{"compound": "largely disordered Be3Al–a-HfSiO4 interface, with 2 O/nm² at the interface", "method": "DFT-r2SCAN", "remark": "a learned potential made the glass", "vacuum work function of the separated metal slab [eV]": 4.392, "unrelaxed W_sep [J/m^2]": 2.548}
{"compound": "crystalline Nb3TaN4–a-ZrO2 interface, with 2 O/nm² at the interface", "method": "DFT-r2SCAN", "remark": "a learned potential made the glass", "vacuum work function of the separated metal slab [eV]": 5.179, "unrelaxed W_sep [J/m^2]": 4.112}
{"compound": "crystalline AlRe–a-HfO2 interface", "method": "DFT-r2SCAN", "remark": "a learned potential made the glass", "vacuum work function of the separated metal slab [eV]": 4.518, "unrelaxed W_sep [J/m^2]": 2.213}
{"compound": "crystalline Zr3Nb–a-ZrO2 interface, with 7 O/nm² at the interface", "method": "DFT-r2SCAN", "remark": "a learned potential made the glass", "vacuum work function of the separated metal slab [eV]": 3.836, "unrelaxed W_sep [J/m^2]": 3.199}
{"compound": "Y3Ti–a-Al2O3 interface", "method": "DFT-r2SCAN", "remark": "a learned potential made the glass", "vacuum work function of the separated metal slab [eV]": 2.913}
{"compound": "HfV on amorphous Al2O3", "method": "DFT-r2SCAN", "remark": "a learned potential made the glass", "vacuum work function of the separated metal slab [eV]": 3.565, "unrelaxed W_sep [J/m^2]": 3.705}
{"compound": "Ir on amorphous ZrO2", "method": "DFT-r2SCAN", "remark": "a learned potential made the glass", "vacuum work function of the separated metal slab [eV]": 5.216, "unrelaxed W_sep [J/m^2]": 1.939}
{"compound": "largely disordered IrMg–a-HfO2 interface", "method": "DFT-r2SCAN", "remark": "a learned potential made the glass", "vacuum work function of the separated metal slab [eV]": 3.643, "unrelaxed W_sep [J/m^2]": 3.827}